First-principles data

monoclinic zirconium oxide, iron dopant on a zirconium site, charge -1, spin 5/2, about C1 symmetry, nucleus: O with 2 Zr at 2.03 to 2.04 Å and 1 Fe at 2.05 Å, 2.05 Å from the atom with the most spin | r²SCAN on HSE06 geometries (remark: in a test radical the isotropic part was over 25% off the all-electron value) | isotropic ¹⁷O hyperfine coupling a -12.8 MHz | axial ¹⁷O hyperfine coupling b (A∥ = a + 2b) -3.67 MHz
monoclinic (P21/c) Hf0.5Zr0.5O2 where La and Y occupy 6.25% and 6.25% of the cation sites and compensating vacancies occupy 3.12% of the O sites, σ = 0, single SQS configuration, Hf14Zr14La2Y2O62 | r²SCAN+rVV10 | mean Bader charge of La 2.14 e | mean Bader charge of Hf 2.71 e | mean Bader charge of Zr 2.67 e | mean Bader charge of Y 2.25 e | mean Bader charge of O -1.36 e
Σ3 asymmetric tilt GB in fcc Al, (11-1) plane of one grain facing (-1-15) of the other, tilt axis [1-10] | RPBE (remark: not checked against measurements; the work of separation may be too high) | work of separation 1.26 J/m²
clean (110) surface of molybdenum, reaction MoCl5 → MoCl4* + Cl* at a full inhibitor layer of methanesulfonic acid (bound by MeSO3H → CH3SO3* + ½ H2; 5.9 per nm²), less one molecule per cell,, 1.54 nm² supercell | optB88-vdW//r²SCAN+rVV10 (remark: not checked against measurements; a higher saddle may lie on the way; an unconfirmed saddle; the adsorbed precursor is ionized, so this holds only at about one per cell; the reference layer relaxed to a lower form) | activation barrier (from the adsorbed state) 2.24 eV
Cl-substituted Ti5Si3(0001) (one Si replaced in the terminating Si/Ti plane) | rev-vdW-DF2 (remark: this method missed its lab check on pure metals; metastable, as the impurity lies lower away from the site) | substitution energy (Cl taken from gaseous HCl minus ½ H2, Si returned to solid Si) -0.61 eV | segregation energy (from the like site 5.1 Å deep, negative if this site is favored) -2.61 eV
a-Al2O3 (7.2 OH/nm²), reaction O-H* + SiMe3Cl → O-SiMe3* + HCl (SiMe3Cl = chlorotrimethylsilane), 1.11 nm² supercell | rev-vdW-DF2//r²SCAN+rVV10 (remark: not checked against measurements; one patch of a glass that a learned potential made; other bonds change too; the slab has a lower form) | reaction energy (from the separated reactants to the adsorbed products) -0.60 eV | reaction energy (from the separated reactants to the separated products) -0.30 eV | desorption energy of the gaseous product 0.30 eV
tetragonal (P42/nmc) HfO2 with Ca on 3.12% of the cation sites and compensating vacancies on 1.56% of the O sites, clamped to the polar phase's (001) plane at -1% biaxial strain, in its own lowest orientation, one quasi-random Hf31CaO63 cell | DFT-LDA (remark: the same calculation in r2SCAN+rVV10 missed its lab check) | energy relative to the polar Pca21 film 48.4 meV per formula unit
monoclinic HfO2 (space group P21/c), Be on Hf's site, in its lowest form at each charge | r2SCAN meta-GGA (remark: not checked against measurements) | relaxation volume (charge -2, Fermi level at the valence band top) 5.4 Å³ | relaxation volume (charge -2, Fermi level at the conduction band bottom) 3.6 Å³ | slope of the formation energy with tensile biaxial strain in the (001) plane (charge -2, Fermi level at the valence band top) -55 meV/% | slope of the formation energy with tensile strain under uniaxial stress along [100] (charge -2, Fermi level at the valence band top) -119 meV/%
bare, unpassivated (100) TiN, surface Ti atom (bonded to 5 N, and to O of the adsorbate; 0.1 Å below the adsorbate-free surface's top heavy atom; one of 2 alike) beside intact adsorbed MeSO3H, θ = 0.86 nm⁻² | r²SCAN ΔSCF on r²SCAN+rVV10 geometries (remark: its lab check passed, but had no case like this; its calibration, in a metal, may not carry over; at best metastable, as a reacted form is lower) | core-level Ti 2p3/2 binding energy (from the Fermi level, calibrated to one measured line) 454.79 eV
Cd (elemental cadmium) (space group No. 194), slip by 1/3[-12-10] on the (10-11) plane | RPBE on r²SCAN geometries (remark: not checked against measurements) | unstable stacking fault energy (relaxed only along the normal) 162 mJ/m²
amorphous indium zinc oxide with an atomic In:Zn ratio of 1:2, In atom (neighbours O at 2.05, 2.05, 2.08 and 2.10 Å; nearest metal Zn at 3.06 Å; 2.52 Å from the defect) at an O vacancy (charge +1; the missing O was bonded to 4 In; nearest metals In at 1.9 Å, In at 2.0 Å, In at 2.5 Å, Zn at 2.9 Å and In at 3.0 Å) | LAK on r²SCAN geometries (remark: a learned potential made the glass; it may ionize in a larger cell; this form is never the stable one in HSE06) | net s spin on the atom (in its PAW sphere) 0.000 electrons | net p spin on the atom (in its PAW sphere) -0.003 electrons | net d spin on the atom (in its PAW sphere) 0.002 electrons
Cu (space group Fm-3m), interstitial F, under 1 bar each of HF and H2, if no compound forms | r2SCAN meta-GGA (remark: not checked against measurements) | log10 of the solubility in F atoms per host atom (100 °C) -44.2 | log10 of the solubility in F atoms per host atom (400 °C) -26.4 | log10 of the solubility in F atoms per host atom (800 °C) -18.1
PtSi (platinum monosilicide) (space group No. 62), (111) surface, outer planes as cut: Pt/Si/Pt/Si2 at depths of 0.0/0.8/1.1/1.2 Å, axes: 5.7 × 3.6 × 6.0 Å | RPBE//rev-vdW-DF2 (remark: not checked against measurements) | work function 4.90 eV [lab value: PtSi (Pnma): work function 5.4 eV (approximate mid-value of reported values)]
Si-terminated tetragonal MoSi2(112) surface with one Si atom at 2.5 Å depth replaced by W | rev-vdW-DF2 (remark: this method missed its lab check on pure metals) | substitution energy (W taken from solid W, Si returned to solid Si) 2.08 eV | segregation energy (from the like site 4.4 Å deep, negative if this site is favored) -0.39 eV
free pair of neutral manganese and yttrium atoms, lowest-energy electronic solution found, classical scattering integral over the repulsive part of the pair potential, Mn impact on Y at rest, energy as E_lab | scalar-relativistic r²SCAN (remark: not checked against measurements) | nuclear stopping cross section (at 162 eV) 277 eV Å² | nuclear stopping cross section (at 485 eV) 539 eV Å² | nuclear stopping cross section (at 1618 eV) 1010 eV Å² | nuclear stopping cross section (at 4854 eV) 1550 eV Å²
Si(OH)-Si bond cleavage on model Si(111) (corner of a Si10 cage, H caps, etchant: OH⁻, solvent: water), direct reaction in 1 M etchant without forming an adduct, 3 extra explicit solvent waters | r²SCAN-D4/SMD//B3LYP-D4 (remark: this method missed its lab check; a lower path may exist) | Gibbs energy barrier at 25 °C (largest rise from the reactants or any minimum reached first) 82.8 kJ/mol | log10 of the Eyring rate per bond in s⁻¹ (25 °C, 1 mol/L of etchant) -1.7
aqueous cleavage of the Si-N bond of Si(NH2)3-N(SiH3)2 (a cluster model of silicon nitride) by HO2⁻ (keeping its O-O bond), 3 additional explicit H₂O, etchant at 1 mol L⁻¹, associative reaction path | PBE0-D3(BJ)/SMD//B3LYP-D4 (remark: this method missed its lab check) | Gibbs energy of the reactant complex relative to the separated reactants (25 °C) 12.9 kJ/mol | Gibbs energy of the first transition state relative to the separated reactants (Si-O forms, 25 °C) 41.8 kJ/mol | Gibbs energy of the intermediate relative to the separated reactants (adduct, 25 °C) 31.8 kJ/mol | Gibbs energy of the second transition state relative to the separated reactants (Si-N breaks and H transfer, 25 °C) 66.7 kJ/mol | Gibbs energy of the product complex relative to the separated reactants (25 °C) -11.9 kJ/mol
gas-phase dissociative ionization e⁻ + SiH2(NEt2) → SiH2 + NEt2⁺ (rearranged) + 2 e⁻ | B2GP-PLYP-D3(BJ)//ωB97X-D3(BJ) (remark: not checked against measurements) | thermochemical threshold energy at 0 K 8.08 eV
the gas-phase dissociative ionization e⁻ + MoF(OH) → Mo(OH) + F⁺ + 2 e⁻ | r²SCAN-D4//ωB97X-D3(BJ) (remark: not checked against measurements) | thermochemical threshold energy at 0 K 22.92 eV
magnesium and titanium co-doped AlN, hexagonal BN-like polymorph with planarity enforced, 8.33% and 8.33% of cation sites respectively, σ = 0, single SQS configuration, Al40Mg4Ti4N48 | r²SCAN+rVV10 (remark: not checked against measurements) | energy relative to the wurtzite phase 131.6 meV per formula unit
fcc Ir(111)/Ta-terminated NaCl-type TaN(111) (15 atomic layers)/fcc Ir(111) stack, written from the bottom layer up, lattice-matched with 4:3:4 surface cells, strains up to 0.7%, close-packed rows misoriented by 30° at the lower interface and 30° at the upper, upper lead in the same crystal orientation as the lower | r²SCAN + Landauer transport (remark: this method missed its lab check on sharp joins of pure metals; an idealized interface; a lower structure may exist) | specific resistance 2.11 fΩ m² | mean electron reflection probability 79.9 % | Landauer conductance per area 0.3783 ×10¹⁵ S/m²
AlMe3 adsorbed on fluorinated hexagonal La2O3(0001), with 15.0 F per nm², coverage 0.83 per nm², intact | r²SCAN+rVV10 (remark: one of several forms of this termination; the surface is metastable, as it has a lower form) | deformation energy of the surface 0.22 eV | deformation energy of the adsorbate 0.30 eV | interaction energy of the deformed adsorbate and surface -1.98 eV | nonlocal dispersion term of the adsorption energy -0.38 eV
SiO2 on pseudomorphic Si0.75Ge0.25(110) with the in-plane lattice constant of Si, Si dangling bond (backed by three Si, a centre of the Pb family) near the interface, 0.9 Å into the Si0.75Ge0.25 from interface 1, total charge 0, reaction: Si• + H2O → Si-OH + H | r2SCAN meta-GGA (remark: one path at one site in one model; the bonds that change differ from those named; the released atom ends up bonded, not free; not checked against measurements) | reverse barrier 0.77 eV
gas-phase oxidative addition of SiH4 to Rh(CH2CHCH2)(CO) to form RhH(CH2CHCH2)(SiH3)(CO) | collision theory for hard spheres 5 Å across (remark: not checked against measurements; no saddle was found, and the real rate may be far lower; may be far slower at low pressure) | log10 of an upper bound on the rate constant in cm³ molecule⁻¹ s⁻¹ (100 °C, high-pressure limit) -9.4 | log10 of an upper bound on the rate constant in cm³ molecule⁻¹ s⁻¹ (200 °C, high-pressure limit) -9.3 | log10 of an upper bound on the rate constant in cm³ molecule⁻¹ s⁻¹ (300 °C, high-pressure limit) -9.3 | log10 of an upper bound on the rate constant in cm³ molecule⁻¹ s⁻¹ (400 °C, high-pressure limit) -9.2
elementary step *SiF → *F + *Si on Rh(211) | harmonic transition-state theory on r²SCAN+rVV10//rev-vdW-DF2 (remark: the same calculation in rev-vdW-DF2 missed its lab check on barriers; the slab's lower magnetic state isn't used) | log10 of the forward rate constant in s⁻¹ (200 °C) -7.3 | log10 of the forward rate constant in s⁻¹ (300 °C) -3.7 | log10 of the forward rate constant in s⁻¹ (400 °C) -1.2 | log10 of the backward rate constant in s⁻¹ (300 °C, per site at unit coverages) 5.1
single W atom on S-deficient freestanding monolayer 1T-PtS2, one S atom removed from the top surface | RPBE on r²SCAN+rVV10 geometries (remark: not checked against measurements; a trap on the path costs more to leave; from below, a trap on the path costs more to leave; assumes that the spin changes freely) | barrier to pass through the sheet from where it lands (from above) 2.24 eV | barrier to pass through the sheet from where it lands (from below) 0.38 eV
alpha-calcium difluoride, complex of a missing fluorine atom and hydrogen in an interstitial position, charge 0, atom: Ca with 1 H at 2.35 Å and 7 F at 2.35 to 2.36 Å, 2.4 Å from the defect | r²SCAN ΔSCF (remark: such values missed their lab check, which had only other elements; the H fills the vacancy) | core-level Ca 2p binding-energy shift (relative to the perfect crystal) -0.27 eV | initial-state part of the Ca 2p shift (relative to the perfect crystal) -0.04 eV | final-state (screening) part of the Ca 2p shift (relative to the perfect crystal) -0.23 eV
vapor-phase elimination of atomic H from NiHCl to give NiCl | ωB97M-V//ωB97X-D3(BJ) (remark: not checked against measurements; an electronic state is unsure) | bond dissociation energy at 0 K 2.35 eV
reaction AlH* → Al* + H* on the Al/Ir-terminated IrAl(110) surface | harmonic transition-state theory on rev-vdW-DF2 (remark: this method missed its lab check on barriers; an earlier saddle may be higher; only an estimate, as no saddle converged) | log10 of the forward rate constant in s⁻¹ (200 °C) 9.6 | log10 of the forward rate constant in s⁻¹ (300 °C) 10.2 | log10 of the forward rate constant in s⁻¹ (400 °C) 10.7 | log10 of the backward rate constant in s⁻¹ (300 °C, per site at unit coverages) 9.0
Si32P4O74 supercell representing PSG with Si/P = 8, one Cl2 molecule, solute at rest in its lowest-energy site in one amorphous cell, centred 2.67 Å from the nearest atom of the solute-free host, minimum solute–host separation r(Cl–O) = 2.84 Å | r²SCAN+rVV10 (remark: the glass is a bond-switching model) | Bader charge of the molecule 0.00 e | bond length in the molecule 1.970 Å | largest displacement of an atom of the glass 0.20 Å | strain energy of the glass 0.12 eV
amorphous indium zinc oxide with an atomic In:Zn ratio of 1:1, In atom (neighbours O at 2.15, 2.16, 2.19, 2.20, 2.24 and 2.54 Å; nearest metal Zn at 3.18 Å; 3.71 Å from the defect) at interstitial H (charge +1; as a hydroxyl; nearest metals In at 2.5 Å, In at 2.7 Å, In at 2.7 Å, Zn at 2.8 Å and Zn at 2.9 Å) | HSE06 ΔSCF on r²SCAN geometries (remark: not checked against measurements; a learned potential made the glass; includes a lasting rearrangement of the glass; without the cell's charged background, about 0.2 eV higher per unit of positive charge) | core-level In 3d binding-energy shift (relative to its element's mean in the defect-free film) -0.01 eV
dissociation of SiHCl3* into SiCl3* and H* on the Si-terminated TiSi(210) surface (lattice parameters b < c < a) | harmonic transition-state theory on r²SCAN+rVV10//rev-vdW-DF2 (remark: the same calculation in rev-vdW-DF2 missed its lab check on barriers) | log10 of the forward rate constant in s⁻¹ (200 °C) 12.9 | log10 of the forward rate constant in s⁻¹ (300 °C) 12.9 | log10 of the forward rate constant in s⁻¹ (400 °C) 12.9 | log10 of the backward rate constant in s⁻¹ (300 °C, per site at unit coverages) 9.7 | log10 of the reaction probability per collision from the gas (300 °C) 0.0